Calculated properties

Cd₄Se₃Te (Pmm2, #25); LDA; volume: 28.9 Å³ per atom
MnGeS₂ (C2/m, #12), -1.5% biaxial strain parallel to (001); HSE06; net magnetic moment: 0.00 μB per atom
MoSTe, two-dimensional structure, biaxial strain ε∥ = -1%; PBE; energy relative to the unstrained cell: 2.945 meV/atom; mean in-plane stress, positive in tension: -1.346 N/m
SnGe₂Si₃N₈ (Pm, #6), -1.2% biaxial strain parallel to (010); PET-MAD-S 1.6 (machine-learned potential); energy relative to the unstrained cell: 4.234 meV/atom; mean in-plane stress, positive in tension: -4.774 GPa
MnOsPtGa (F-43m); PBE (remark: not the ground state); density: 14.78 g/cm³; mean distance to the nearest neighbour: 2.650 Å; lattice constant a: 6.119 Å; mean distance from the Os site to its 8 nearest neighbours: 2.650 Å
VTaS₅ (P2₁/m, #11); LDA; calculated smallest direct gap: 0.827 eV
In₆PAs₄Sb (P3m1, #156); PET-OMat-S (machine-learned potential); formation energy: -0.19 eV per atom
Sn₂AgAu (P6̄m2, #187); PBE; calculated band gap: 0.00 eV
Zn₂AgAu (Fm3̄m, #225); PBEsol; density of states within about 0.2 eV of the Fermi level: 0.235 states/eV per atom; mean Fermi velocity: 14.31 10⁵ m/s; shear modulus (Hill average): 26.42 GPa; Young's modulus (Hill average): 74.25 GPa; elastic constant C11: 137.5 GPa; elastic constant C12: 126.7 GPa
51R-SiC, +1% biaxial strain parallel to (0001); r²SCAN; lattice constant a: 3.108 Å; lattice constant c: 128.2 Å; density: 3.166 g/cm³; mean distance to the nearest neighbour: 1.892 Å; shortest distance from C to its first shell of neighbours: 1.889 Å; longest distance from C to its first shell of neighbours: 1.901 Å [experiment: unstrained SiC (51R, R3m): a = 3.08, c = 129 Å, density = 3.218 g/cm³ (300 K)]
HgSnMg₂O₄ (R3m, #160), in the unit cell of Mg₂GeHgO₄; LDA; density of states within about 0.2 eV of the Fermi level: 0.198 states/eV per atom
Nb₄TaN₅ (P6̄m2, #187); PET-OMat-S (machine-learned potential) (remark: without LO-TO splitting); highest zone-center phonon frequency: 650 cm⁻¹
GaSc₄YN₆ (P4mm, #99), -2% axial strain in the [001] direction; PBEsol; mean transverse strain: 0.553 %
CdMgS₂ (P3m1, #156), +1% axial strain in the [11̄00] direction; PET-OMat-S (machine-learned potential); volume: 24.7 Å³ per atom
InB₃N₄ (P4̄3m, #215); vdW-DF-cx; Poisson's ratio (Hill average): 0.264; Vickers hardness (empirical estimate): 22.67 GPa; longitudinal speed of sound in a polycrystal: 9.490 km/s; transverse speed of sound in a polycrystal: 5.374 km/s; elastic Debye temperature: 885.4 K
Mo₃Ti (Pm3̄n, #223); AM05; volume: 15.4 Å³ per atom